tetragonal Ta4PdPb (P4/nmm, No. 129) / r²SCAN+rVV10 / ΔE_f 0.0 eV per atom